DFT results

- ordered ReSe0.5Te1.5 (P-1): BEEF-vdW (remark: doubtful: it includes the strain energy of another functional's geometry) formation enthalpy -0.10 eV atom⁻¹
- hafnium zirconium vanadium selenide HfZrVSe6 (R3): HSE06+D3(BJ) (remark: doubtful: it includes the strain energy of another functional's geometry) formation enthalpy -1.25 eV atom⁻¹
- ordered Ca5N2Se1.5S0.5 (P1): DFT-PBEsol formation enthalpy -1.36 eV atom⁻¹
- Ca3ScNBiSb (C2/c): DFT-r2SCAN formation enthalpy -1.32 eV atom⁻¹
- ordered In0.5Ga0.5Se0.75S0.25 (Fmm2): DFT-r2SCAN formation enthalpy -0.60 eV atom⁻¹
- Al6AsNSb4 (C2): DFT-r2SCAN formation enthalpy -0.32 eV atom⁻¹
- YRuRhSn (F-43m): OFR2 (remark: doubtful: it includes the strain energy of another functional's geometry) formation enthalpy -0.59 eV atom⁻¹
- Br2Cl2Cs2F2Si (Fmmm): DFT-PBEsol formation enthalpy -2.07 eV atom⁻¹
- Hf5PtZn4 intermetallic (P4/mmm): r2SCAN+D3(BJ)-ATM+SOC (remark: doubtful: it includes the strain energy of another functional's geometry) formation enthalpy -0.39 eV atom⁻¹
- VRh3 intermetallic (P6_3/mmc): PET-OMat-S (machine-learned potential) formation enthalpy -0.39 eV atom⁻¹
- ScZr4Cu (P4/mmm): r2SCAN+SOC (remark: doubtful: it includes the strain energy of another functional's geometry) formation enthalpy -0.04 eV atom⁻¹
- Zr2PtNi intermetallic (Pmn2_1): SevenNet-l3i5 (machine-learned potential) formation enthalpy -0.76 eV atom⁻¹
- Ti3PN (Cmcm): BEEF-vdW (remark: doubtful: it includes the strain energy of another functional's geometry) formation enthalpy -1.37 eV atom⁻¹
- Cd4LaZn intermetallic (Pmma): vdW-DF2 (remark: doubtful: it includes the strain energy of another functional's geometry) formation enthalpy -0.20 eV atom⁻¹
- CaAg2Zn2 intermetallic (I4/mmm): DFT-HSE06 (remark: doubtful: it includes the strain energy of another functional's geometry) formation enthalpy -0.16 eV atom⁻¹
- Zr4ZnGaC2 (P-6m2): DFT-HSE06 (remark: doubtful: it includes the strain energy of another functional's geometry) formation enthalpy -0.74 eV atom⁻¹
- zirconium titanium nitride Zr2TiN2 (C2/m): DFT (LDA) (remark: doubtful: it includes the strain energy of another functional's geometry) formation enthalpy -1.81 eV atom⁻¹
- titanium telluride Ti5Te (Cmmm): DFT (LDA) (remark: doubtful: it includes the strain energy of another functional's geometry) formation enthalpy -0.20 eV atom⁻¹
- AsGeY2 (Cmcm): mBEEF (remark: doubtful: it includes the strain energy of another functional's geometry) formation enthalpy -1.32 eV atom⁻¹
- barium copper oxide Ba3Cu2O6 (I4/mmm): DFT-PBEsol formation enthalpy -1.78 eV atom⁻¹
- Mo5S3Se7 (Cm), sheet, 1 layer: DFT-r2SCAN (remark: doubtful: it includes the strain energy of another functional's geometry) formation enthalpy -0.81 eV atom⁻¹
- BaCa2Au2 intermetallic (I4/mmm): MS-PBEl (remark: doubtful: it includes the strain energy of another functional's geometry) formation enthalpy -0.58 eV atom⁻¹
- Ag2Pd4Al intermetallic (P1): DFT-r2SCAN formation enthalpy -0.32 eV atom⁻¹
- MnIr5 (Cmmm): DFT (LDA) (remark: doubtful: it includes the strain energy of another functional's geometry) formation enthalpy -0.08 eV atom⁻¹